Y2Sc3N5 (space group No. 12) (under biaxial strain of +0.75% in the (001) plane) was studied in DFT (PBE), where its longest Sc bond length in the first coordination shell equals 2.368 Å and its strain along the (001) plane normal equals -0.377 %.
ordered Sc0.8Al0.2N (space group No. 12) (under biaxial strain of +2% in the (010) plane) was studied in DFT (PBE), where its longest Sc bond length in the first coordination shell equals 2.345 Å and its strain along the (010) plane normal equals -0.839 %.
orthorhombic perovskite LaScO3 was studied in DFT (PBEsol), where its longest Sc bond length in the first coordination shell equals 2.107 Å.
YSc6InN8 (space group No. 65) (under biaxial strain of +1.5% in the (001) plane) was studied in DFT (PBE), where its longest Sc bond length in the first coordination shell equals 2.340 Å and its strain along the (001) plane normal equals -0.721 %.
Within DFT (PBEsol), Sc2InAlN4 (space group No. 47) is found to have a longest Sc bond length in the first coordination shell of 2.239 Å.
ordered Sc0.75Al0.25N (space group No. 6) (uniaxial strain ε = +1% along [100]) was studied in DFT (PBE), where its longest Sc bond length in the first coordination shell equals 2.377 Å and its mean transverse strain ε_trans equals -0.279 %.
Within r2SCAN meta-GGA, Sc2Al3B3N8 (space group No. 6) (2 GPa) is found to have a longest Sc bond length in the first coordination shell of 2.274 Å and a dilatation ΔV/V of -0.941 %.
Within DFT (PBE), Sc2In2AlGaN6 (space group No. 6) (under biaxial strain of +0.5% in the (010) plane) is found to have a longest Sc bond length in the first coordination shell of 2.374 Å and a strain along the (010) plane normal of -0.257 %.
Within DFT (PBE), ordered Sc0.75In0.25N (space group No. 12) (1.5 GPa) is found to have a longest Sc bond length in the first coordination shell of 2.290 Å and a dilatation ΔV/V of -0.781 %.
Within DFT (PBE), Sc8P3I3 (space group No. 12) (uniaxial strain ε = -1.5% along [001]) is found to have a longest Sc bond length in the first coordination shell of 3.317 Å and a mean transverse strain ε_trans of 0.341 %.
ordered Ga0.25Sc0.75N (space group No. 25) (2 GPa) was studied in DFT (PBE), where its longest Sc bond length in the first coordination shell equals 2.251 Å and its dilatation ΔV/V equals -1.218 %.
Within DFT (PBEsol), Sc2In3AlN6 (space group No. 25) (4 GPa) is found to have a longest Sc bond length in the first coordination shell of 2.266 Å and a dilatation ΔV/V of -1.911 %.
Sc2Se3 (space group No. 62) (under biaxial strain of +2% in the (100) plane) was studied in r2SCAN meta-GGA, where its longest Sc bond length in the first coordination shell equals 2.865 Å and its strain along the (100) plane normal equals -1.490 %.
Y3Sc2In3N8 (space group Pm) (+1.5% uniaxial strain along [010]) was studied in DFT (PBE), where its longest Sc bond length in the first coordination shell equals 2.206 Å and its mean transverse strain ε_trans equals -0.839 %.
ordered Sc0.5Al0.5N (space group No. 8) (uniaxial strain ε = +1.5% along [001]) was studied in r2SCAN meta-GGA, where its longest Sc bond length in the first coordination shell equals 2.168 Å and its mean transverse strain ε_trans equals -0.461 %.
Within DFT (PBEsol), YSc2InN4 (space group No. 8) (uniaxial strain ε = +1.5% along [100]) is found to have a longest Sc bond length in the first coordination shell of 2.390 Å and a mean transverse strain ε_trans of -0.297 %.
YScAlN3 (space group No. 44) (under biaxial strain of +2.4% in the (001) plane) was studied in r2SCAN meta-GGA, where its longest Sc bond length in the first coordination shell equals 2.393 Å and its strain along the (001) plane normal equals -0.993 %.
ScInAl2N4 (space group No. 6) (under biaxial strain of +1.5% in the (100) plane) was studied in DFT (PBEsol), where its longest Sc bond length in the first coordination shell equals 2.155 Å and its strain along the (100) plane normal equals -1.823 %.
Sc2GaAl3N6 (space group Cm) (-1% uniaxial strain along [100]) was studied in DFT (PBEsol), where its longest Sc bond length in the first coordination shell equals 2.218 Å and its mean transverse strain ε_trans equals 0.263 %.
Within r2SCAN meta-GGA, La4LuSc3O12 (space group No. 2) is found to have a longest Sc bond length in the first coordination shell of 2.154 Å.
Sc4InAlN6 (space group No. 12) (uniaxial strain ε = -2% along [001]) was studied in DFT (PBE), where its longest Sc bond length in the first coordination shell equals 2.301 Å and its mean transverse strain ε_trans equals 0.447 %.
Within r2SCAN meta-GGA, YSc4N5 (space group No. 71) is found to have a longest Sc bond length in the first coordination shell of 2.333 Å.
ScRh6C2Se2 (space group No. 6) (under biaxial strain of +2% in the (010) plane) was studied in DFT (PBEsol), where its longest Sc bond length in the first coordination shell equals 2.534 Å and its strain along the (010) plane normal equals -2.544 %.
Within DFT (PBEsol), Sc5InN6 (space group No. 12) (under biaxial strain of +2% in the (001) plane) is found to have a longest Sc bond length in the first coordination shell of 2.312 Å and a strain along the (001) plane normal of -1.210 %.